Formula	Case	Theory	Remark	Segregation energy relative to the film centre, negative if favourable [eV per Nb]
isolated slab with 6 metal-atom layers built from bulk ferroelectric Pca21 ZrO2 in the (001) orientation	P ∥ c, 1×2 lateral cell, 2 OH⁻ on the positive end and 2 H⁺ on the negative end, 1 Zr replaced by Nb and 1 O replaced by N per 53 Å² cell, dopants in cation layer 1 counted from the positive face	r2SCAN on r2SCAN+rVV10 geometries	the same calculation in r2SCAN+rVV10 missed its lab check; includes a lasting rearrangement of the host	-1.152